{"compound": "tetragonal Ag1 Au4 Pd4", "space_group": "No. 139", "method": "EAM (force field)", "bulk modulus [GPa]": 170}
{"compound": "cubic Mg2 Pd1 Sc1", "space_group": "No. 216", "method": "PET-OMat-S (machine-learned potential)", "bulk modulus [GPa]": 68}
{"compound": "Sc4Pd2Ag", "space_group": "R-3m", "method": "PET-OMat-S (machine-learned potential)", "bulk modulus [GPa]": 80}
{"compound": "Th4N2Bi2SO", "space_group": "C222", "method": "DFT (PBEsol)", "bulk modulus [GPa]": 87}